Calculations on CoIn in P6/mmm with r²SCAN yield a formation energy of 0.01 eV per atom.
With HSE06, we obtain for ZnInPS in R3m a calculated bandgap of 1.70 eV.
With evGW0, we obtain for Ga2SiS in I-42d a calculated bandgap of 2.38 eV.
With r2SCAN+rVV10, we obtain for AgAlSnS4 in Imma an elastic shear modulus of 30 GPa and a Young's modulus of 80 GPa.
Calculations on Ba2Bi2O5 in P21/c with HSE06 yield an atomic volume of 19.1 Å³/atom.
With r²SCAN, we obtain for a (0001) slab of CaMg2N2 (calcium magnesium nitride) in P-3m1 an ionization potential (IP) of 3.23 eV.
Calculations on LiMgP in P-43m with r2SCAN, Reuss's bound at 300 K yield a r2SCAN Reuss-averaged bulk modulus at 300 K of 47.6 GPa.
Calculations on Zr3GeO8 in I-42m (temperature: 300, grain: 1) with Boltzmann equation in r2SCAN yield an average κL at 300 K (BTE, r2SCAN) of 4.61 W/(m·K), a r2SCAN BTE phonon thermal conductivity κph in the direction of poorest heat conduction at 300 K of 3.95 W/(m·K), a lattice thermal conductivity anisotropy ratio κ_max/κ_min at 300 K (BTE, r2SCAN) of 1.25, a r2SCAN BTE mode-averaged phonon linewidth normalized by frequency at 300 K of 2.33 %, a ratio of coherence conductivity κc to total lattice thermal conductivity κL at 300 K (BTE with the r2SCAN functional) of 10.81 % and an orientationally averaged lattice thermal conductivity κ_lat for 1 nm grains at 300 K from the Boltzmann transport equation with r2SCAN of 1.14 W/(m·K).